Computed values

When HfZrGe₂O₈ (I-4) is calculated with GGA-PBE, the a is 4.901 angstrom and the c is 10.64 angstrom.
We ran GGA-PBE on a lanthanum dopant on a cadmium site in CdZn₃O₄ (P-4m2) (1 in 4) and found that its a is 3.388 angstrom, its c is 9.580 angstrom, its mean dopant–neighbour distance over the 4 closest atoms is 2.285 angstrom and its relative change in mean atomic volume is 2.355 %.
We ran GGA-PBEsol on Pt2Mo-type MoNi₂(001) surface (Immm) (15.2 Å film) and found that its surface energy σ is 2.94 J/m².
We ran GGA-PBEsol on fluorite-type Al₂Cu and found that its a is 5.738 angstrom, its ρ_calc is 4.131 g/cc, its nearest-neighbor distance averaged over all atoms is 2.485 angstrom and its shortest interatomic contact is 2.485 angstrom. In the lab, Al2Cu (I4/mcm) shows a density of 4.35 g/cm³.